First-principles data

crystal & case & functional & remark & energy barrier for polarization switching [meV per 10-atom cell] \\
\hline
1L CuYP2S6 (CuInP2S6 prototype) & uniform polarization reversal at fixed lattice & HSE06 on r2SCAN+rVV10 geometries & not checked against measurements; not at this method's own saddle & 145.72 \\
1L CuSbP2Se6 (CuInP2S6 prototype) & uniform polarization reversal at fixed lattice & r2SCAN+rVV10 & not checked against measurements & 65.47 \\